Au2Ag7In2Sn (space group Amm2) by DFT (r2SCAN) (remark: doubtful: it includes the strain energy of another functional's geometry) → energy of mixing from Au2Ag7Sn3 and Au2Ag7In3 in the Amm2 structure 3.234 meV/atom
Au2Ag7InSn2 (space group Amm2) by DFT-PBE (remark: doubtful: it includes the strain energy of another functional's geometry) → energy of mixing from Au2Ag7Sn3 and Au2Ag7In3 in the Amm2 structure 4.707 meV/atom